DFT results

Calculations on MnFe2Si (space group Fm-3m) (+0.8% biaxial strain in the (110) plane) with DFT-PBEsol (remark: without LO-TO splitting) yield a highest-frequency Γ mode without LO–TO splitting of 355 cm⁻¹.

Calculations on rhombohedral CsLi2As (space group R-3m, No. 166) with vdW-DF2 yield a formation energy from the elements of -0.69 eV per atom.

Calculations on monoclinic RbKPb2S3 (space group Cm, No. 8) with BEEF-vdW yield an electron effective mass of 0.72 m_0.

Calculations on monoclinic CuPtAg4 (space group C2/m, No. 12) with EAM (force field) yield a lowest optical-branch frequency at the BZ center (negative for an imaginary mode) of 67.84 cm⁻¹.

Calculations on K2AsF5 (space group I4mm) with PET-MAD-S 1.6 (machine-learned potential) yield a formation energy from the elements of -2.67 eV per atom.

With r2SCAN+SOC, we obtain for Cu3Au-type Ni3In a N(E) within ~0.2 eV of E_F of 0.715 states/eV per atom, a maximum site-projected spin moment of 0.342 μB and a maximum absolute site-resolved orbital moment m_orb of 0.025 μB.

Calculations on orthorhombic Nb2RuCu (space group Cmmm, No. 65) with SevenNet-0 (machine-learned potential) yield an isotropic shear modulus μ (Hill approximation) of 28.89 GPa, an isotropic Young's modulus in the Voigt–Reuss–Hill (VRH) scheme of 81.73 GPa, a ν_VRH of 0.414, a longitudinal wave velocity of the polycrystalline aggregate of 4.640 km s⁻¹, a transverse elastic wave velocity in the polycrystal of 1.774 km s⁻¹ and a θ_D from the mean sound velocity of 238.5 K.

With DFT (r2SCAN), we obtain for Cu2Si (space group Cmcm) a formation energy from the elements of 0.02 eV per atom.

Calculations on tetragonal Ta2Ni4Al3Ge3 (space group I4/mmm, No. 139) with hybrid DFT (HSE06) yield a computed band-gap energy of 0.00 eV.

With DFT-PBEsol, we obtain for rhombohedral Na3HgF6 (space group R3, No. 146) (at 16 GPa) (remark: doubtful: a missing or small moment may come from starting with too little spin, or none) a computed band-gap energy of 0.00 eV.

With rVV10, we obtain for NbSn3S8 (space group P-3m1) (at 1 GPa) a lowest optical-branch frequency at the BZ center (negative for an imaginary mode) of -82.96 cm⁻¹.

With rVV10, we obtain for IrSnSe4 (space group C2/m) (-1.6% biaxial strain in the (100) plane) a computed band-gap energy of 0.00 eV.

Calculations on Li2BiSbSe4 (space group P2/m) with DFT-PBEsol (remark: without LO-TO splitting) yield a highest-frequency Γ mode without LO–TO splitting of 239 cm⁻¹.

Calculations on Cs3Au2I (space group Immm) with DFT (LDA) yield an electron effective mass of 0.48 m_0.

Calculations on tetragonal PbNb2GaSb2 (space group P-4m2, No. 115) (on the lattice of GeNb2GaSb2) with PET-OMat-S (machine-learned potential) (remark: without LO-TO splitting) yield a highest-frequency Γ mode without LO–TO splitting of 249 cm⁻¹.

With PET-OMat-S (machine-learned potential), we obtain for rhombohedral NaIrS2 (space group R3m, No. 160) a formation energy from the elements of -0.68 eV per atom.